Computed values

Formula, Space group, System, Theory, Remark, Result
a-In–Ga–Zn–O with cation ratio In:Ga:Zn = 2:1:1, -, "O atom (bonded to 1 In and 2 Ga; 2.78 Å from the defect) at an O vacancy holding two H (charge 0; as two H on metals; the missing O was bonded to 1 In, 1 Ga and 2 Zn; nearest metals In at 1.9 Å, Ga at 2.0 Å, Zn at 2.1 Å, Zn at 2.2 Å and Zn at 3.6 Å)", DFT (r2SCAN), not checked against measurements; a learned potential made the glass; with the core hole its sign may differ, initial-state O 1s binding-energy shift (relative to its element's mean in the defect-free film) -0.14 eV; initial-state O 1s binding-energy shift (relative to the same atom without the defect) -0.05 eV
the reaction Ru(PF3)5* → Ru(PF3)4* + PF3* on Ru(0001) precovered with 3.8 N per nm², -, 1.59 nm² cell, optB88-vdW//rev-vdW-DF2, "the same calculation in rev-vdW-DF2 missed its lab check on clean surfaces' barriers; an adsorbed state may be short-lived; the barrier may be too high, as the path starts above the reactants' lowest state; further bonds break past the saddle", reverse activation barrier from the separately adsorbed products 2.97 eV
amorphous In-Ga-O with In:Ga = 1:5, -, "O atom (bonded to 3 Ga; 3.80 Å from the defect) at interstitial H (charge -1; as a hydroxyl; nearest metals Ga at 2.5 Å, Ga at 2.5 Å, Ga at 2.7 Å, Ga at 3.0 Å and Ga at 3.1 Å)", HSE06 on r²SCAN geometries, "such values missed their lab check; a learned potential made the glass; metals trap two of the electrons, and in HSE06 such forms are almost never as stable as charge +1; includes a lasting rearrangement of the glass", quadrupole coupling C_Q of ¹⁷O 4.12 MHz
hafnium zirconate, Cmmm, chromium dopant on a hafnium site, hybrid DFT (HSE06), this method missed its lab check on levels, emission width at 300 K (electron capture at charge 0) 0.72 eV
an extra Al atom in hydrogenated amorphous silicon carbonitride (SiCN:H) with 39% H, -, "charge +1, mean over cells' lowest sites", DFT (r2SCAN), this method missed its lab check; the glass is a bond-switching model, distance from Al to its nearest atom 1.63 Å
β-gallium sesquioxide, C2/m, "native oxygen interstitial, charge +1, spin 1/2, about C1 symmetry, nucleus: Ga with 4 O at 1.83 to 1.88 Å, 2.84 Å from the atom with the most spin", r²SCAN on HSE06 geometries, -, quadrupole coupling eQVzz/h of ⁶⁹Ga 18.8 MHz; net spin on the atom (in its Voronoi cell) -0.002 electrons
Ni13In9, C2/m, "r2SCAN-relaxed structure, b < c < a", r²SCAN + spin-orbit coupling + Boltzmann transport with a constant mean free path, not checked against measurements, "transverse orbital magnetoresistance Δρ/ρ (averaged over three axes, with field times mean free path at 100 T nm) 3.7 %; transverse orbital magnetoresistance Δρ/ρ (averaged over three axes, with field times mean free path at 1000 T nm) 76 %; longitudinal orbital magnetoresistance Δρ/ρ (averaged over three axes, with field times mean free path at 100 T nm) 2.0 %; longitudinal orbital magnetoresistance Δρ/ρ (averaged over three axes, with field times mean free path at 1000 T nm) 31 %"
(110) In0.5Ga0.5As capped with Al2O3, -, mean line of the regular O atoms inside the amorphous Al2O3 in a stack, PBEsol on HSE06 geometries, one small model of the interface; the alloy is an ordered stand-in, standard deviation over atoms of the initial-state O 1s shift 0.51 eV
unsupported (111) nanosheet comprising 5 cationic layers of orthorhombic Pca21-HfO2, -, "polar axis: c, adsorbed H2O: 2 per face, cell area: 45 Å²", PBEsol on r²SCAN+rVV10 geometries, not checked against measurements; includes the effect of the field from its faces' net charge, "excess energy per surface area (mean of both faces, relative to the crystal and free H2O at 0 K) 0.432 J/m²; energy relative to the bulk monoclinic (P21/c) phase and free H2O at 0 K 181.0 meV per cation"
dissociative electron capture by gaseous InHCl2 to give InCl2 + H⁻, -, -, ωB97M-V//ωB97X-D3(BJ), not checked against measurements, thermochemical threshold energy at 0 K 2.13 eV
NbSi2, P6222, "free-standing 0.48 nm diameter [2-1-10] nanowire, 6 atoms per repeat, as Nb2Si4, 300 K, current along the wire", RPBE on rescaled r²SCAN geometries, "not checked against measurements; partly reconstructed from the ideal cut; gapped, so only thermal carriers conduct and the value is very unsure", ballistic conductance 0.169 G₀; ballistic conductance per cross-sectional area 0.0705 ×10¹⁵ S/m²; ratio to the bulk's ballistic conductance per area 0.199; ratio to the bulk's conductivity (at the same constant relaxation time) 0.148
dissociative electron capture by gaseous SiH3Br to give SiH2Br + H⁻, -, -, r²SCAN-D4//ωB97X-D3(BJ), not checked against measurements, thermochemical threshold energy at 0 K 2.98 eV